First-principles data

Compound, Symmetry, Functional, Result, experimental value
GaCuTeS, "Cc, no. 9", r2SCAN, crystal density 5.38 g/cm^3; energy above the convex hull of competing phases 40 meV atom⁻¹; E_coh 3.48 eV/atom, -
intermetallic ScPt8, "I4/mmm, no. 139", PBEsol, crystal density 19.49 g/cm^3; energy above the convex hull of competing phases -12 meV atom⁻¹; total density of states (TDOS) at EF 1.00 per eV per atom, -
Ag3BiTe4 (silver bismuth telluride), "R3m, no. 160", r2SCAN+rVV10, crystal density 6.91 g/cm^3; energy above the convex hull of competing phases 113 meV atom⁻¹; E_coh 2.77 eV/atom; total density of states (TDOS) at EF 0.54 per eV per atom, -
intermetallic Y31NbAg32, "Im-3m, no. 229", r2SCAN, crystal density 6.92 g/cm^3; energy above the convex hull of competing phases 24 meV atom⁻¹; E_coh 3.82 eV/atom; total density of states (TDOS) at EF 0.58 per eV per atom, -
InSbSe3, Pnma, r2SCAN+rVV10, crystal density 5.80 g/cm^3; energy above the convex hull of competing phases -10 meV atom⁻¹; E_coh 3.20 eV/atom, "InSbSe3 (α, orthorhombic): density 6.16 g/cm³"
Hf3VMn8, P3m1, r2SCAN, crystal density 9.20 g/cm^3; energy above the convex hull of competing phases 49 meV atom⁻¹; E_coh 4.27 eV/atom; total density of states (TDOS) at EF 0.47 per eV per atom, -
trirutile Ta2NiO6, -, r2SCAN, crystal density 8.45 g/cm^3; energy above the convex hull of competing phases -32 meV atom⁻¹; E_coh 6.87 eV/atom, -
intermetallic LuRhSn, "P-62m, no. 189", r2SCAN, crystal density 10.97 g/cm^3; energy above the convex hull of competing phases -49 meV atom⁻¹; E_coh 5.27 eV/atom; total density of states (TDOS) at EF 0.53 per eV per atom, -
Pb4SCl6, "Cm, no. 8", r2SCAN+rVV10, crystal density 6.09 g/cm^3; energy above the convex hull of competing phases 24 meV atom⁻¹; E_coh 3.42 eV/atom, "Pb4SCl6 (orthorhombic, Imm2): density 6.1 g/cm³ (calculated from X-ray cell)"
KGe3As3, "Pnma, no. 62", r2SCAN+rVV10, crystal density 4.51 g/cm^3; energy above the convex hull of competing phases 13 meV atom⁻¹; E_coh 3.43 eV/atom, -
CaIn5O8 (calcium indium oxide), "F-43m, no. 216", r2SCAN, crystal density 6.18 g/cm^3; energy above the convex hull of competing phases 56 meV atom⁻¹; E_coh 4.59 eV/atom; total density of states (TDOS) at EF 0.09 per eV per atom, -
MnNi2, Cmmm, r2SCAN, crystal density 8.30 g/cm^3; energy above the convex hull of competing phases 39 meV atom⁻¹; E_coh 4.37 eV/atom; total density of states (TDOS) at EF 0.54 per eV per atom, -
Th5AsSe4, "Immm, no. 71", PBEsol, crystal density 10.10 g/cm^3; energy above the convex hull of competing phases 1 meV atom⁻¹; total density of states (TDOS) at EF 0.68 per eV per atom, -
PdRh2Se4 (palladium rhodium selenide), "C2/m, no. 12", r2SCAN+rVV10, crystal density 7.86 g/cm^3; energy above the convex hull of competing phases 51 meV atom⁻¹; E_coh 4.27 eV/atom; total density of states (TDOS) at EF 0.51 per eV per atom, -
La8OsV7O32 (lanthanum osmium vanadium oxide), "P1, no. 1", HSE06, crystal density 5.36 g/cm^3; energy above the convex hull of competing phases 50 meV atom⁻¹, -
Lu2V2O7 (lutetium vanadium oxide), "C2/m, no. 12", r2SCAN+rVV10, crystal density 6.22 g/cm^3; energy above the convex hull of competing phases 67 meV atom⁻¹; E_coh 6.79 eV/atom, -